At the transition-state theory on optB88-vdW//r²SCAN+rVV10 (no better than guessing on published processes) level, the initial uptake of HfCl4 after the inhibitor benzenethiol (100 Pa; a layer with a one-molecule gap in each cell wherever it stays) on W(110) (clean) vs. a-SiO2 (4.1 OH nm⁻²) (p_precursor = 10 Pa) (remark: r2SCAN+rVV10 missed its lab check on sticking probabilities; first steps on ideal surfaces, not a film's selectivity; one patch of a glass that a learned potential made; the slab has a lower form; this approach missed its lab check on selectivity; uptake on W(110) may be too high) shows a log10 of the uptake rate on W(110) over that on SiO2 (150 °C) of 0.0, a log10 of the uptake rate on W(110) over that on SiO2 (250 °C) of 0.0 and a log10 of the uptake rate on W(110) over that on SiO2 (350 °C) of 0.1.